HSE predicts that NbSb3O7 (space group P-1) has an average volume per atom of 15.9 Å3/atom.
r2SCAN+rVV10 predicts that Rb5SnP3 (space group P2_1/c) has an average volume per atom of 32.9 Å3/atom.